transition-state theory on optB88-vdW//r2SCAN+rVV10 run on amorphous SiO2 with 4.1 OH per nm², reaction [C5H13O2Si]* + Ru(PhEt)(Et-chd) → [C5H13O2Si]Ru(PhEt)* + Et-chd (Ru(PhEt)(Et-chd) = (1-ethyl-1,4-cyclohexadiene)(ethylbenzene)ruthenium) at a full inhibitor layer of trimethoxy(propyl)silane (bound by Si(nPr)(OMe)3 + H* → SiC5H13O2* + CH4O; 2.8 per nm²), 1.45 nm² cell, gas at 10 Pa (remark: not checked against measurements; crowded by its periodic images; from a constrained structure, not a true saddle; one patch of a glass that a learned potential made; the constraint may raise the top; the slab has a lower form; the true top may be higher; with estimated vibrations) finished: Arrhenius activation energy of the reaction from the adsorbed state (250 °C) = 2.94 eV, log10 of the rate constant of the reaction from the adsorbed state in s⁻¹ (250 °C) = -15.4
transition-state theory on rev-vdW-DF2//r2SCAN+rVV10 run on amorphous Si3N4 with surface densities of 4.3 NH2 and 4.3 NH per nm², reaction NH2* + phenol → OPh* + NH3, surface cell area 1.16 nm², p = 10 Pa (remark: this method missed its lab check on sticking probabilities; its edge-sharing tetrahedra may be unusually reactive; one patch of a glass that a learned potential made; the slab has a lower form; with estimated vibrations) finished: Arrhenius activation energy of the reaction from the adsorbed state (250 °C) = 1.13 eV, log10 of the rate constant of the reaction from the adsorbed state in s⁻¹ (250 °C) = 1.5, log10 of the reverse rate constant in s⁻¹ (250 °C) = 0.2, log10 of the reaction probability per collision (250 °C) = -7.4
transition-state theory on r2SCAN+rVV10 run on bare Cu(111), reaction Zr(NMe2)4 → C8H23N4Zr* + H* (by C-H scission; Zr(NMe2)4 = tetrakis(dimethylamido)zirconium) at a full inhibitor layer of butanethiol (bound by BuSH → C4H9S* + ½ H2; 6.1 per nm²), less one molecule per cell,, 1.48 nm² cell, gas at 10 Pa (remark: not checked against measurements; with estimated vibrations) finished: Arrhenius activation energy of the reaction from the adsorbed state (250 °C) = 2.72 eV, log10 of the prefactor of the reaction from the adsorbed state in s⁻¹ (250 °C) = 10.7, log10 of the rate constant of the reaction from the adsorbed state in s⁻¹ (250 °C) = -15.5, log10 of the reaction probability per collision (250 °C) = -28.9
transition-state theory on rev-vdW-DF2//r2SCAN+rVV10 run on clean Pt(111) surface, reaction aniline → NHPh* + H* (by N-H scission), surface cell area 1.07 nm², p = 10 Pa (remark: this method missed its lab check on sticking probabilities; its electronic state is in doubt) finished: Arrhenius activation energy of the reaction from the adsorbed state (250 °C) = 0.87 eV, log10 of the rate constant of the reaction from the adsorbed state in s⁻¹ (250 °C) = 4.1, log10 of the reverse rate constant in s⁻¹ (250 °C) = 9.7, log10 of the reaction probability per collision (250 °C) = 0.0
transition-state theory on r2SCAN+rVV10 run on clean Mo(110) surface, reaction CH3S* + H2 → MeSH + H* at a full inhibitor layer of methanethiol (bound by MeSH → CH3S* + ½ H2; 7.8 per nm²), surface cell area 1.54 nm², p = 10 Pa (remark: this method missed its lab check on layers' densities and losses) finished: Arrhenius activation energy of the reaction from the adsorbed state (250 °C) = 0.94 eV, log10 of the prefactor of the reaction from the adsorbed state in s⁻¹ (250 °C) = 8.7, log10 of the rate constant of the reaction from the adsorbed state in s⁻¹ (250 °C) = -0.4, log10 of the reverse rate constant in s⁻¹ (250 °C) = 11.9, log10 of the reaction probability per collision (250 °C) = -12.4
transition-state theory on rev-vdW-DF2//r2SCAN+rVV10 run on clean Ru(0001) surface, reaction triazole → C2H2N3* + H* (by C-H scission; triazole = 1,2,4-triazole), surface cell area 1.01 nm², p = 10 Pa (remark: this method missed its lab check on sticking probabilities) finished: Arrhenius activation energy of the reaction from the adsorbed state (250 °C) = 0.28 eV, log10 of the rate constant of the reaction from the adsorbed state in s⁻¹ (250 °C) = 11.0, log10 of the reverse rate constant in s⁻¹ (250 °C) = 2.1, log10 of the reaction probability per collision (250 °C) = 0.0
transition-state theory on optB88-vdW//r2SCAN+rVV10 run on bare TiSi2(001) in the C54 phase, reaction [C4H9O3P]* + Ru(tmm)(CO)3 → [C4H9O3P]Ru(tmm)(CO)2* + CO (Ru(tmm)(CO)3 = tricarbonyl(trimethylenemethane)ruthenium) at a full inhibitor layer of butylphosphonic acid (bound by BuPO3H2 → PC4H10O3* + H*; 3.8 per nm²), surface cell area 1.57 nm², p = 10 Pa (remark: not checked against measurements; the slab has a lower form; with estimated vibrations) finished: Arrhenius activation energy of the reaction from the adsorbed state (250 °C) = 2.08 eV, log10 of the rate constant of the reaction from the adsorbed state in s⁻¹ (250 °C) = -8.6, log10 of the reverse rate constant in s⁻¹ (250 °C) = 11.0, log10 of the reaction probability per collision (250 °C) = -18.1
transition-state theory on r2SCAN+rVV10 run on bare (100) face of TiN, reaction TiCl4 → TiCl3* + Cl* at a full inhibitor layer of bis(dimethylamino)dimethylsilane (bound by SiMe2(NMe2)2 → SiC4H12N* + C2H6N*; 1.1 per nm²), less one molecule per cell,, surface cell area 1.78 nm², p = 10 Pa (remark: not checked against measurements; its electronic state is in doubt; with estimated vibrations) finished: Arrhenius activation energy of the reaction from the adsorbed state (250 °C) = 1.23 eV, log10 of the prefactor of the reaction from the adsorbed state in s⁻¹ (250 °C) = 13.1, log10 of the rate constant of the reaction from the adsorbed state in s⁻¹ (250 °C) = 1.3, log10 of the reverse rate constant in s⁻¹ (250 °C) = 9.6, log10 of the forward rate per site in s⁻¹, ignoring the reverse reaction (250 °C) = 1.3